Computed values

1. Ca3Al3SbSi2O14 (P321): r²SCAN number of electrons in occupied 3p states per Si atom 0.9, occupied Si 3p band centre relative to the VBM -3.84 eV, number of electrons in occupied 2p states per O atom 5.2, occupied O 2p band centre relative to the VBM -2.17 eV
2. monoclinic LiGeSbO5 (C2/c, No. 15): r²SCAN number of electrons in occupied 5p states per Sb atom 1.1, occupied Sb 5p band centre relative to the VBM -4.72 eV, number of electrons in occupied 2p states per O atom 5.1, occupied O 2p band centre relative to the VBM -2.23 eV
3. orthorhombic Gd2OsB6 (Pbam, No. 55): r²SCAN number of electrons in occupied 5d states per Gd atom 2.1, occupied Gd 5d band centre relative to EF -4.11 eV, number of electrons in occupied 4f states per Gd atom 7.1, occupied Gd 4f band centre relative to EF -4.45 eV, number of electrons in occupied 5d states per Os atom 6.6, occupied Os 5d band centre relative to EF -3.49 eV
4. orthorhombic RhPt3Sn (Cmcm, No. 63): r²SCAN number of electrons in occupied 4d states per Rh atom 8.4, occupied Rh 4d band centre relative to EF -2.45 eV, number of electrons in occupied 5d states per Pt atom 9.0, occupied Pt 5d band centre relative to EF -3.51 eV, number of electrons in occupied 5s states per Sn atom 1.3, occupied Sn 5s band centre relative to EF -8.90 eV
5. hexagonal Ti10Ga3As3 (P-62m, No. 189): r²SCAN number of electrons in occupied 3d states per Ti atom 3.0, occupied Ti 3d band centre relative to EF -1.61 eV, number of electrons in occupied 4s states per Ga atom 1.2, occupied Ga 4s band centre relative to EF -6.86 eV, number of electrons in occupied 4p states per Ga atom 2.7, occupied Ga 4p band centre relative to EF -2.41 eV
6. rhombohedral CsYIn2Br6 (R3, No. 146): r2SCAN+rVV10 number of electrons in occupied 5p states per Cs atom 6.0, occupied Cs 5p band centre relative to the VBM -7.65 eV, number of electrons in occupied 4d states per Y atom 1.6, number of electrons in occupied 5s states per In atom 1.9, occupied In 5s band centre relative to the VBM -2.28 eV, number of electrons in occupied 5p states per In atom 0.8
7. rhombohedral La4Ni2InB6 (R-3m, No. 166): r²SCAN number of electrons in occupied 5s states per In atom 1.2, occupied In 5s band centre relative to EF -5.33 eV, number of electrons in occupied 5p states per In atom 2.3, occupied In 5p band centre relative to EF -1.37 eV, number of electrons in occupied 2p states per B atom 2.4, occupied B 2p band centre relative to EF -4.58 eV
8. tetragonal Sr2PdAg3In4 (P-4m2, No. 115): r²SCAN number of electrons in occupied 4d states per Pd atom 9.4, occupied Pd 4d band centre relative to EF -2.85 eV, number of electrons in occupied 4d states per Ag atom 9.8, occupied Ag 4d band centre relative to EF -5.15 eV, number of electrons in occupied 5s states per In atom 1.4, occupied In 5s band centre relative to EF -5.51 eV
9. Er5CoSb2 (Pnma): r2SCAN+rVV10 number of electrons in occupied 5d states per Er atom 2.2, occupied Er 5d band centre relative to EF -1.99 eV, number of electrons in occupied 3d states per Co atom 7.9, occupied Co 3d band centre relative to EF -1.68 eV, number of electrons in occupied 5s states per Sb atom 1.5, occupied Sb 5s band centre relative to EF -10.00 eV
10. Sr6As2PCl3 (C2/m): r2SCAN+rVV10 number of electrons in occupied 4s states per As atom 1.8, occupied As 4s band centre relative to the VBM -8.74 eV, number of electrons in occupied 4p states per As atom 5.0, occupied As 4p band centre relative to the VBM -0.62 eV, number of electrons in occupied 3p states per P atom 5.0, occupied P 3p band centre relative to the VBM -0.74 eV
11. orthorhombic Pt2AgB (Cmcm, No. 63): r²SCAN number of electrons in occupied 5d states per Pt atom 8.9, occupied Pt 5d band centre relative to EF -4.01 eV, number of electrons in occupied 4d states per Ag atom 9.8, occupied Ag 4d band centre relative to EF -4.44 eV, number of electrons in occupied 2p states per B atom 2.4, occupied B 2p band centre relative to EF -5.71 eV
12. orthorhombic Na2AuP (Cmcm, No. 63): r²SCAN number of electrons in occupied 5d states per Au atom 9.7, occupied Au 5d band centre relative to the VBM -4.37 eV, number of electrons in occupied 3p states per P atom 4.4, occupied P 3p band centre relative to the VBM -2.08 eV
13. Ca3Co2O7 (Cc): r2SCAN+U number of electrons in occupied 3d states per Co atom 6.9, occupied Co 3d band centre relative to the VBM -4.04 eV, number of electrons in occupied 2p states per O atom 5.1, occupied O 2p band centre relative to the VBM -2.25 eV
14. Li7Cu6O12 (P-1): r²SCAN number of electrons in occupied 3d states per Cu atom 9.0, occupied Cu 3d band centre relative to EF -3.81 eV, number of electrons in occupied 2p states per O atom 5.1, occupied O 2p band centre relative to EF -3.80 eV
15. monoclinic La4Bi2N (P2_1/m, No. 11): r2SCAN+rVV10 number of electrons in occupied 6p states per Bi atom 3.7, occupied Bi 6p band centre relative to EF -2.46 eV, number of electrons in occupied 2p states per N atom 3.7, occupied N 2p band centre relative to EF -3.73 eV
16. MgAlSi (P4/nmm): r²SCAN number of electrons in occupied 3p states per Al atom 2.2, occupied Al 3p band centre relative to EF -5.66 eV, number of electrons in occupied 3p states per Si atom 3.6, occupied Si 3p band centre relative to EF -3.74 eV
17. rhombohedral YSc2S2 (R-3m, No. 166): r²SCAN number of electrons in occupied 4d states per Y atom 2.3, number of electrons in occupied 3d states per Sc atom 1.9, occupied Sc 3d band centre relative to EF -1.78 eV, number of electrons in occupied 3p states per S atom 4.7, occupied S 3p band centre relative to EF -5.40 eV
18. C12H14N4S2 (P-1): r2SCAN+rVV10 number of electrons in occupied 2p states per C atom 2.8, occupied C 2p band centre relative to the VBM -5.34 eV, number of electrons in occupied 1s states per H atom 0.7, occupied H 1s band centre relative to the VBM -5.78 eV, number of electrons in occupied 2p states per N atom 3.6, occupied N 2p band centre relative to the VBM -4.01 eV
19. hexagonal V2GeN (P6_3/mmc, No. 194): r²SCAN number of electrons in occupied 3d states per V atom 3.8, occupied V 3d band centre relative to EF -2.69 eV, number of electrons in occupied 4s states per Ge atom 1.5, occupied Ge 4s band centre relative to EF -9.19 eV, number of electrons in occupied 4p states per Ge atom 2.9, occupied Ge 4p band centre relative to EF -3.86 eV
20. monoclinic Rb2S2O3·H2O (C2/m, No. 12): r²SCAN number of electrons in occupied 4p states per Rb atom 6.0, occupied Rb 4p band centre relative to the VBM -9.65 eV, number of electrons in occupied 1s states per H atom 0.4, occupied H 1s band centre relative to the VBM -7.81 eV, number of electrons in occupied 3p states per S atom 3.0, occupied S 3p band centre relative to the VBM -2.38 eV
21. NbTe2 (R3m): r2SCAN+rVV10 number of electrons in occupied 4d states per Nb atom 4.3, occupied Nb 4d band centre relative to EF -2.37 eV, number of electrons in occupied 5s states per Te atom 1.8, occupied Te 5s band centre relative to EF -11.16 eV, number of electrons in occupied 5p states per Te atom 4.2, occupied Te 5p band centre relative to EF -2.78 eV
22. AgTaO2(SeO3) (Pbcm): r²SCAN number of electrons in occupied 4d states per Ag atom 9.9, occupied Ag 4d band centre relative to the VBM -1.52 eV, number of electrons in occupied 5d states per Ta atom 2.3, occupied Ta 5d band centre relative to the VBM -4.52 eV, number of electrons in occupied 4p states per Se atom 2.1, occupied Se 4p band centre relative to the VBM -5.40 eV
23. Ni4AlSi (Pmc21): r²SCAN number of electrons in occupied 3d states per Ni atom 8.9, occupied Ni 3d band centre relative to EF -2.20 eV, number of electrons in occupied 3p states per Al atom 2.5, occupied Al 3p band centre relative to EF -4.35 eV, number of electrons in occupied 3p states per Si atom 3.0, occupied Si 3p band centre relative to EF -4.94 eV
24. monoclinic MgAu2 (C2/m, No. 12): r²SCAN number of electrons in occupied 5d states per Au atom 9.8, occupied Au 5d band centre relative to EF -4.85 eV